crystal & symmetry & theory & result \\
\hline
Bi$_2$NbO$_5$F & Pca2$_1$ & r2SCAN & C$_{11}$ 173 GPa; C$_{12}$ 46.8 GPa; C$_{13}$ 11.0 GPa; C$_{22}$ 104 GPa; C$_{23}$ 29.0 GPa; C$_{33}$ 151 GPa \\
CaLa2Se4 & I-42d & r2SCAN+rVV10 and r2SCAN & C$_{11}$ 124 GPa; C$_{12}$ 28.7 GPa; C$_{13}$ 34.6 GPa; C$_{33}$ 114 GPa; C$_{44}$ 27.9 GPa; C$_{66}$ 27.9 GPa \\
C3H10Mn2N2Se2 & Cmc21 & r2SCAN+rVV10 and HSE06 & C$_{11}$ 65.5 GPa; C$_{12}$ 22.7 GPa; C$_{13}$ 21.9 GPa; C$_{22}$ 34.9 GPa; C$_{23}$ 9.9 GPa; C$_{33}$ 42.1 GPa \\
Mg5TeSe4 & P3m1 & r2SCAN+rVV10 and r2SCAN & C$_{11}$ 70.7 GPa; C$_{12}$ 39.6 GPa; C$_{13}$ 33.8 GPa; C$_{33}$ 72.8 GPa; C$_{44}$ 13.9 GPa; C$_{14}$ -0.6 GPa \\
MgCdTe$_2$ & Pmn2$_1$ & r2SCAN+rVV10 and r2SCAN & C$_{11}$ 59.0 GPa; C$_{12}$ 33.9 GPa; C$_{13}$ 28.4 GPa; C$_{22}$ 57.4 GPa; C$_{23}$ 27.6 GPa; C$_{33}$ 67.7 GPa \\
La2Ag2O2TeSe & P4mm & r2SCAN & C$_{11}$ 138 GPa; C$_{12}$ 49.8 GPa; C$_{13}$ 48.8 GPa; C$_{33}$ 84.3 GPa; C$_{44}$ 31.4 GPa; C$_{66}$ 43.3 GPa \\
trirutile LiFe$_2$F$_6$ & P4$_2$nm & r2SCAN+U and HSE06 & C$_{11}$ 111 GPa; C$_{12}$ 74.8 GPa; C$_{13}$ 53.9 GPa; C$_{33}$ 131 GPa; C$_{44}$ 31.8 GPa; C$_{66}$ 70.7 GPa \\
MgMn$_2$Ge$_4$O$_{12}$ & C2 & r2SCAN+U and HSE06 & C$_{11}$ 191 GPa; C$_{12}$ 81.6 GPa; C$_{13}$ 89.9 GPa; C$_{22}$ 171 GPa; C$_{23}$ 71.0 GPa; C$_{33}$ 196 GPa \\
Mg$_3$MoO$_6$ & R3 & r2SCAN & C$_{15}$ -5.4 GPa \\
SrCaNF & R3m & r2SCAN & C$_{11}$ 139 GPa; C$_{12}$ 41.1 GPa; C$_{13}$ 35.0 GPa; C$_{33}$ 101 GPa; C$_{44}$ 30.6 GPa; C$_{14}$ -8.0 GPa \\
Tl$_2$CuAsO$_4$ & P2$_1$ & r2SCAN & C$_{44}$ 13.6 GPa; C$_{55}$ 9.4 GPa; C$_{66}$ 13.9 GPa; C$_{15}$ 5.7 GPa; C$_{25}$ -0.4 GPa; C$_{35}$ 4.8 GPa \\
AgAsO2 & C2 & r2SCAN & C$_{46}$ -9.2 GPa \\
Li$_3$MnO$_4$ & Pmn2$_1$ & r2SCAN+U and HSE06 & C$_{11}$ 120 GPa; C$_{12}$ 54.4 GPa; C$_{13}$ 46.9 GPa; C$_{22}$ 120 GPa; C$_{23}$ 44.7 GPa; C$_{33}$ 107 GPa \\
Mg$_3$MnTe$_4$ & P$\bar{4}$m2 & r2SCAN+rVV10 and PBEsol+U & C$_{11}$ 60.2 GPa; C$_{12}$ 24.1 GPa; C$_{13}$ 34.5 GPa; C$_{33}$ 49.9 GPa; C$_{44}$ 18.0 GPa; C$_{66}$ 7.7 GPa \\
Ba2SmInSe5 & Cmc21 & r2SCAN+rVV10 and r2SCAN & C$_{44}$ 19.6 GPa; C$_{55}$ 34.2 GPa; C$_{66}$ 25.3 GPa \\
NiV$_3$O$_8$ & C2 & r2SCAN+U and HSE06 & C$_{46}$ -0.2 GPa \\
CaSO4 & P6422 & r2SCAN & C$_{11}$ 110 GPa; C$_{12}$ 38.6 GPa; C$_{13}$ 37.8 GPa; C$_{33}$ 152 GPa; C$_{44}$ 33.8 GPa \\
Cd$_2$TeSe & I$\bar{4}$2d & r2SCAN+rVV10 and r2SCAN & C$_{11}$ 58.7 GPa; C$_{12}$ 42.8 GPa; C$_{13}$ 43.0 GPa; C$_{33}$ 58.9 GPa; C$_{44}$ 20.7 GPa; C$_{66}$ 20.1 GPa \\
Ga$_2$Te$_5$ & Cmc2$_1$ & r2SCAN+rVV10 and r2SCAN & C$_{11}$ 69.0 GPa; C$_{12}$ 16.1 GPa; C$_{13}$ 10.1 GPa; C$_{22}$ 32.3 GPa; C$_{23}$ 8.4 GPa; C$_{33}$ 28.1 GPa \\
BeCdGe$_2$P$_4$ & I$\bar{4}$ & r2SCAN & C$_{16}$ 0.7 GPa \\
AgIn$_2$SbTe$_2$ & Cmc2$_1$ & r2SCAN+rVV10 and r2SCAN & C$_{11}$ 60.8 GPa; C$_{12}$ 32.9 GPa; C$_{13}$ 25.6 GPa; C$_{22}$ 59.9 GPa; C$_{23}$ 25.8 GPa; C$_{33}$ 71.0 GPa \\
BaMoO$_3$ & C222$_1$ & r2SCAN+U and PBEsol+U & C$_{44}$ 45.2 GPa; C$_{55}$ 39.6 GPa; C$_{66}$ 58.2 GPa \\
SrZnB$_2$O$_5$ & C2 & r2SCAN & C$_{46}$ 6.4 GPa \\
half-Heusler TaPtGa & - & r2SCAN & C$_{11}$ 264 GPa; C$_{12}$ 159 GPa; C$_{44}$ 103 GPa \\
Mg2Sn3O8 & P63mc & r2SCAN & C$_{11}$ 299 GPa; C$_{12}$ 118 GPa; C$_{13}$ 77.9 GPa; C$_{33}$ 143 GPa; C$_{44}$ 44.5 GPa \\
K$_4$BaSi$_3$O$_9$ & Ama2 & r2SCAN & C$_{11}$ 120 GPa; C$_{12}$ 41.7 GPa; C$_{13}$ 35.5 GPa; C$_{22}$ 106 GPa; C$_{23}$ 33.7 GPa; C$_{33}$ 97.7 GPa \\
Y6ZnGe2S14 & P3 & r2SCAN & C$_{15}$ -1.5 GPa \\
Ga$_2$Se$_2$S & Cc & r2SCAN & C$_{46}$ -0.6 GPa \\
B$_2$S$_2$O$_9$ & C2 & r2SCAN+rVV10 and r2SCAN & C$_{46}$ -11.9 GPa \\
Ca$_2$W$_3$O$_8$ & Cm & r2SCAN+U & C$_{11}$ 220 GPa; C$_{12}$ 73.5 GPa; C$_{13}$ 105 GPa; C$_{22}$ 265 GPa; C$_{23}$ 104 GPa; C$_{33}$ 299 GPa \\
CrW2Se2S4 & R3m & PBEsol+U & C$_{44}$ 7.0 GPa; C$_{55}$ 6.9 GPa; C$_{66}$ 57.7 GPa; C$_{15}$ -0.6 GPa; C$_{25}$ 0.6 GPa; C$_{35}$ 0.0 GPa \\
BaMnF$_5$ & P2$_1$2$_1$2$_1$ & r2SCAN+U and HSE06 & C$_{11}$ 49.6 GPa; C$_{12}$ 38.4 GPa; C$_{13}$ 28.5 GPa; C$_{22}$ 71.5 GPa; C$_{23}$ 40.7 GPa; C$_{33}$ 116 GPa \\